{"compound": "wurtzite zinc oxide", "space_group": "P6_3mc, hexagonal", "system": "C dopant on an O site (C_O), charge +1, spin 3/2, about C3v symmetry, nucleus: Zn with 4 O at 1.96 to 1.98 Å, 3.8 Å from the atom with the most spin, mean of 3 alike", "method": "r²SCAN on HSE06 geometries", "remark": "this charge is never the stable one", "CQ(⁶⁷Zn) [MHz]": -2.55, "atomic spin population (Voronoi partitioning) [electrons]": -0.001}